AuLiNa2Se2 (#72) | DFT (r2SCAN) | theoretical Kane parameter E_p for the transition across the lowest direct bandgap: 0.52 eV
K2O2 (P-62m) | r²SCAN+rVV10 | ρ: 2.61 g/cc | E_compound − E_competing phases: 23 meV per atom | cohesive energy: 3.09 eV per atom; vs lab value: K2O2 (Cmce): density 2.4 g/cm³
mercuric sulfate (HgSO4) (#31) | r²SCAN+D4 | total (electronic + ionic) dielectric constant: 12
Ti6Sn2B (P-62m) | DFT (r2SCAN) | cell volume per atom: 17 A^3/atom
Y2PS (R-3m) | phonons alone in r²SCAN, at 300 K | electron MFP at 300 K from r²SCAN: 10.7 nm
IrY2 (#62) | DFT (r2SCAN) | ρ: 8.37 g/cc | E_compound − E_competing phases: 27 meV per atom | cohesive energy: 5.86 eV per atom | DOS(E_F): 1.00 per eV per atom
RbB2F7 (#8) | DFT (r2SCAN) | high-frequency dielectric constant: 1.72
BiCaRb2I (#129), temperature: 300, bands: hse06, carriers: electrons, doping: 19 | derived from HSE06 and from r²SCAN's bands fitted to HSE06's (with spin-orbit coupling) | bandgap calculated with spin–orbit coupling (SOC): 1.40 eV